Computed values

reaction Ru(Me-amd)2(CO)2* → Ru(Me-amd)(CO)2* + Me-amd* on Al-terminated RuAl(100) precovered with 13.6 H per nm², 1.61 nm² cell, Me-amd: N,N'-dimethylacetamidinate
functional: rev-vdW-DF2
remark: the barrier may be far too high, as the path may not begin at the reactant's lowest pose; DFT didn't follow the whole path
d(Ru–N) at the transition state for the bond being cleaved: 2.21 angstrom
magnitude of the TS imaginary frequency with the slab atoms held fixed: 81 cm-1
Q_ads^TS (Bader, net): -1.76 e
zero-point energy correction to the forward activation energy: 0.01 eV